{"formula": "the aqueous cleavage of the Si-N bond of Si(NHSiH3)2F-NHSiH3 (a cluster model of silicon nitride) by HF with H3O⁺", "case": "3 further explicit waters, etchant at 1 mol/L, its parts already together, associative path", "xc": "ωB97M-V/SMD//B3LYP-D4", "remark": "this method missed its lab check; the change with temperature is unreliable; ωB97M-V's Si-N barriers are far below those from measured etch rates", "ΔG‡ at 80 °C (maximum rise in G from the reactants or any prior minimum) [kJ mol⁻¹]": 39.7, "decadic logarithm of the Eyring–Polanyi rate per bond in s⁻¹ at 80 °C with the pre-formed etchant complex at 1 mol dm⁻³": 7.0}
{"formula": "aqueous cleavage of the Si-O bond of Si(OH)-O at a corner of the prism Si6O9, on the edge between its two triangles, whose other corners bear H (a cluster model of SiO2) by HF", "case": "with 3 extra explicit water molecules and 1 M etchant, via an associative route", "xc": "ωB97M-V/SMD//B3LYP-D4", "remark": "this method missed its lab check; the change with temperature is unreliable", "ΔG‡ at 80 °C (maximum rise in G from the reactants or any prior minimum) [kJ mol⁻¹]": 71.0, "base-10 logarithm of the per-bond Eyring rate in s⁻¹ at 80 °C and an etchant concentration of 1 mol L⁻¹": 2.4}
{"formula": "Si–O bond cleavage in Si(OH)3-OSiH3 (a cluster model of SiO2) by aqueous F⁻ in the presence of NH4⁺", "case": "associative route in 1 M pre-associated etchant with 3 extra explicit solvent waters", "xc": "ωB97M-V/SMD//B3LYP-D4", "remark": "this method missed its lab check; the change with temperature is unreliable", "ΔG‡ at 80 °C (maximum rise in G from the reactants or any prior minimum) [kJ mol⁻¹]": 71.3, "decadic logarithm of the Eyring–Polanyi rate per bond in s⁻¹ at 80 °C with the pre-formed etchant complex at 1 mol dm⁻³": 2.3}
{"formula": "splitting of the SiF-Si surface dimer at its Si-Si bond by OH⁻ dissolved in water, on a nine-atom Si(100) cage with added H termination that models silicon", "case": "with 3 extra explicit water molecules and 1 M etchant, via an associative route", "xc": "ωB97M-V/SMD//B3LYP-D4", "remark": "this method missed its lab check; the change with temperature is unreliable", "ΔG‡ at 80 °C (maximum rise in G from the reactants or any prior minimum) [kJ mol⁻¹]": 48.1, "base-10 logarithm of the per-bond Eyring rate in s⁻¹ at 80 °C and an etchant concentration of 1 mol L⁻¹": 5.8}
{"formula": "the aqueous cleavage of the Si-N bond of SiH(OH)2-NHSiH3 (a cluster model of silicon nitride) by HF with H3O⁺", "case": "3 further explicit waters, etchant at 1 mol/L, its parts already together, associative path", "xc": "ωB97M-V/SMD//B3LYP-D4", "remark": "this method missed its lab check; the change with temperature is unreliable; ωB97M-V's Si-N barriers are far below those from measured etch rates", "ΔG‡ at 80 °C (maximum rise in G from the reactants or any prior minimum) [kJ mol⁻¹]": 35.0, "decadic logarithm of the Eyring–Polanyi rate per bond in s⁻¹ at 80 °C with the pre-formed etchant complex at 1 mol dm⁻³": 7.7}
{"formula": "Si-O hydrolysis step in acidic wet etching of SiO2 (modeled by the Si(OH)2F-OSiH3 cluster) with aqueous H3O⁺", "case": "with 3 extra explicit water molecules and 1 M etchant, via an associative route", "xc": "ωB97M-V/SMD//B3LYP-D4", "remark": "this method missed its lab check; the change with temperature is unreliable; probably too high, as the hydronium must stay beside the bond", "ΔG‡ at 80 °C (maximum rise in G from the reactants or any prior minimum) [kJ mol⁻¹]": 98.5, "base-10 logarithm of the per-bond Eyring rate in s⁻¹ at 80 °C and an etchant concentration of 1 mol L⁻¹": -1.7, "ΔG‡ at 160 °C (maximum rise in G from the reactants or any prior minimum) [kJ mol⁻¹]": 116.9, "base-10 logarithm of the per-bond Eyring rate in s⁻¹ at 160 °C and an etchant concentration of 1 mol L⁻¹": -1.1}
{"formula": "cleavage of the Ge–O bond by aqueous OH⁻ in the Ge(OH)3-OGeH3 cluster model of GeO2", "case": "with 3 extra explicit water molecules and 1 M etchant, via an associative route", "xc": "ωB97M-V/SMD//B3LYP-D4", "remark": "this method missed its lab check; the change with temperature is unreliable", "ΔG‡ at 80 °C (maximum rise in G from the reactants or any prior minimum) [kJ mol⁻¹]": 41.0, "base-10 logarithm of the per-bond Eyring rate in s⁻¹ at 80 °C and an etchant concentration of 1 mol L⁻¹": 6.8}
{"formula": "Ga-As bond breaking by HBr(aq) in GaAs modeled as a GaCl2(H2O)-AsH2 cluster", "case": "1 M pre-complexed etchant, +3 explicit H2O, new metal-ligand bond forms first", "xc": "ωB97M-V/SMD//B3LYP-D4", "remark": "this method missed its lab check; the change with temperature is unreliable; the metal has fewer neighbors than in many solids, so may react far more easily than its film; the metal may hold too few waters; ωB97M-V's barriers on metals are below measured ones", "ΔG‡ at 80 °C (maximum rise in G from the reactants or any prior minimum) [kJ mol⁻¹]": 57.3, "decadic logarithm of the Eyring–Polanyi rate per bond in s⁻¹ at 80 °C with the pre-formed etchant complex at 1 mol dm⁻³": 4.4}